DFT results

Hf(NEt2)4 adsorbed on TiN(111), with a full layer of NH in the places of the next N, molecularly adsorbed at 0.68 per nm² by r2SCAN+rVV10 (remark: an idealized termination) => shortest nonbonded distance from adsorbate H to surface H 1.98 Å, largest change in C-C bond length on adsorption -0.013 Å, largest change in Hf-N bond length on adsorption 0.012 Å
amorphous In-Ga-Zn-O (In:Ga:Zn = 1:3:2), H atom (of a hydroxyl; nearest O at 0.969 and 2.21 Å; its O has Ga at 1.87 Å (which has 5 O)) at interstitial H (charge -1; as a hydroxyl; nearest metals Ga at 2.4 Å, Zn at 2.6 Å, In at 3.0 Å, Ga at 3.1 Å and Zn at 3.3 Å) by HSE06 on r2SCAN geometries (remark: such values missed their lab check, which had only other elements; a learned potential made the glass; metals trap two of the electrons, and in HSE06 such forms are almost never as stable as charge +1; includes a lasting rearrangement of the glass) => quadrupole coupling C_Q of ²H 0.290 MHz, field-gradient asymmetry η 0.09
a-Si:H with C_H = 10 at.% (simulation cell: H$_{12}$Si$_{108}$), reaction Si-H + HF → Si-F + H2 of one molecule with one Si-H bond, at one 1.5 Å bond picked for a low product, with the attacked Si bonded to 1 H and 3 Si, and the leaving H to 1 Si by r2SCAN on r2SCAN+rVV10 geometries (remark: barely checked against measurements; a learned potential made the glass; probably about 0.2 eV too low, to judge by coupled cluster on molecules) => activation barrier (from the molecule's lowest state beside the bond) 1.46 eV
single gas-phase pair of neutral Sn and Bi atoms, lowest-lying state found, central collision (b = 0), energy in the centre-of-mass frame by scalar-relativistic LDA (remark: not checked against measurements) => distance of closest approach (at 300 eV) 1.040 Å, distance of closest approach (at 1000 eV) 0.780 Å, distance of closest approach (at 3000 eV) 0.573 Å
clean Si(001)-(2×1) capped with a single atomic layer of Sb, neutral Sn atom on Si's site, 2.36 nm² supercell by rev-vdW-DF2//r2SCAN+rVV10 (remark: r2SCAN+rVV10 missed its lab check) => segregation energy from the ninth atomic layer to the second atomic layer (negative if favourable) -0.36 eV, segregation energy from the ninth atomic layer to the third atomic layer (between the dimer rows) (negative if favourable) -0.28 eV, segregation energy from the ninth atomic layer to the fourth atomic layer (between the dimer rows) (negative if favourable) -0.19 eV, segregation energy from the ninth atomic layer to the fourth atomic layer (under a dimer row) (negative if favourable) 0.12 eV, segregation energy from the ninth atomic layer to the sixth atomic layer (negative if favourable) -0.01 eV
an adlayer of AlF on Al-terminated Al3Ta(110), 1.4 nm² cell by rev-vdW-DF2 (remark: lies above a mixture of thinner and denser layers in rev-vdW-DF2) => work function (2.2 per nm²) 4.50 eV, mean Bader charge per adsorbate (2.2 per nm²) -0.15 e, work function (4.3 per nm²) 5.09 eV, mean Bader charge per adsorbate (4.3 per nm²) -0.09 e
bare β-Mo2N(001), etch step HBr(g) → Br (on 2 Mo) + H (on 1 N) (HBr splitting its H-Br bond, starting over Mo and N), 1.44 nm² cell by rev-vdW-DF2//r2SCAN+rVV10 (remark: not checked against measurements; its electronic state is in doubt; r2SCAN+rVV10's magnetism here may be an artefact; the surface is metastable, as it has a lower form) => adsorption energy before reaction (negative if bound) -0.43 eV, reaction energy (from the separated reactants to the product) -1.77 eV
an isolated pair of neutral Li and I atoms, lowest electronic state found, relative to the separate atoms by scalar-relativistic LDA (remark: not checked against measurements) => interaction energy (0.35 Å apart) 926.1 eV, interaction energy (0.4 Å apart) 668.2 eV, interaction energy (0.45 Å apart) 499.0 eV, interaction energy (0.5 Å apart) 380.2 eV, interaction energy (0.6 Å apart) 227.0 eV, interaction energy (0.7 Å apart) 138.3 eV
m-hafnium oxide, oxygen–hafnium divacancy (V$_{O}$–V$_{Hf}$), charge -3, spin 1/2, on the O site with 3 Hf at a mean 2.08 Å, about C1 symmetry, nucleus: O with 4 Hf at 2.15 to 2.23 Å, 2.23 Å from the atom with the most spin by PBEsol on HSE06 geometries (remark: the sign means little, as η is near 1) => quadrupole coupling eQVzz/h of ¹⁷O -0.56 MHz
rutile TiO2 with 4 interstitial H and 1 Ti vacancy in 8 formula units, lowest-energy configuration found, relaxed to zero stress, space group P1, parent rutile axes with a ≤ b by PBEsol on r2SCAN+rVV10 geometries (remark: this method missed its lab check) => optical permittivity along a 6.13, optical permittivity along b 6.12, optical permittivity along c 6.98
P42/nmc-phase ZrO$_2$ whose cation sites are 9.38% Cd and whose O sites are 4.69% vacant, the vacancies compensating the dopant, σ = 0, single SQS configuration, Zr$_{29}$Cd$_3$O$_{61}$ by r2SCAN+rVV10 (remark: not checked against measurements; the tetragonal cell is distorted, and is tetragonal only on average) => shortest edge of the pseudocubic cell 5.098 Å, middle edge of the pseudocubic cell 5.129 Å, longest edge of the pseudocubic cell 5.140 Å
amorphous SiO2 with 4.1 OH per nm², tricarbonyl(1,3-cyclohexadiene)ruthenium adsorbed on a full inhibitor layer of (dimethylamino)trimethylsilane (bound by SiMe3(NMe2) + H* → SiC3H9* + C2H7N; 2.8 per nm²), less one molecule per cell,, 1.45 nm² cell, gas at 10 Pa by transition-state theory on r2SCAN+rVV10 (remark: not checked against measurements; one patch of a glass that a learned potential made; the slab has a lower form; with estimated vibrations) => log10 of the equilibrium fractional coverage by the intact molecule, ignoring reactions (250 °C) -8.4
gas-phase dissociative electron attachment e⁻ + Te(OH)(OiPr) → Te(OH) + OiPr⁻ by PBE0-D3(BJ)//ωB97X-D3(BJ) (remark: not checked against measurements) => thermochemical threshold energy at 0 K 0.69 eV
conversion of Al(CH$_3$CH(CH$_2$)CH$_3$)2* and NiCl$_2$* into Al(CH$_3$CH(CH$_2$)CH$_3$)2Cl* and NiCl* on aluminum/nickel-terminated NiAl(110) by harmonic transition-state theory on RPBE//rev-vdW-DF2 (remark: the saddle has no imaginary mode on a rigid slab) => log10 of the forward rate constant in s⁻¹ (200 °C, per site at unit coverages) 5.9, log10 of the forward rate constant in s⁻¹ (300 °C, per site at unit coverages) 7.1, log10 of the forward rate constant in s⁻¹ (400 °C, per site at unit coverages) 7.8, log10 of the backward rate constant in s⁻¹ (300 °C, per site at unit coverages) 8.5
one He atom on free-standing graphene with a 21.8° tilt boundary of pentagons and heptagons by transition-state theory on rev-vdW-DF2 on r2SCAN+rVV10 geometries (remark: not checked against measurements; rough, by a factor of ten or more; no tunnelling) => log10 of the rate of crossing the barrier through the sheet in s⁻¹ (per opening, from the gas at 1 bar, 25 °C) -88.0, log10 of the rate of crossing the barrier through the sheet in s⁻¹ (per opening, from the gas at 1 bar, 400 °C) -35.4
gaseous TaF5(NMe3), name: pentafluoro(trimethylamine)tantalum by ωB97X-D3(BJ) => shortest Ta-F distance (center to ligand) 1.862 Å, longest Ta-F distance (center to ligand) 1.893 Å, Ta-N distance 2.357 Å, smallest F-Ta-F angle 88 degrees, largest F-Ta-F angle 166 degrees, smallest F-Ta-N angle 81 degrees